| compound | space group | case | theory | remark | Arrhenius activation energy at 300 °C of the net-transport (not tracer) diffusivity of Ti (along a) [eV] | log10 of the net-transport (not tracer) diffusivity of Ti in cm²/s at 100 °C (along a) | log10 of the net-transport (not tracer) diffusivity of Ti in cm²/s at 300 °C (along a) | log10 of the net-transport (not tracer) diffusivity of Ti in cm²/s at 400 °C (along a) |
|---|---|---|---|---|---|---|---|---|
| TiSi2 | Fddd | 0.2 at.% excess Ti, with a the shortest axis and c the longest | RPBE + transition-state theory with r²SCAN vibrations | the same calculation in r2SCAN missed its lab check on diffusion in compounds; leaves out a mechanism that could be faster; a lower path may exist | 3.18 | -45.0 | -30.1 | -25.9 |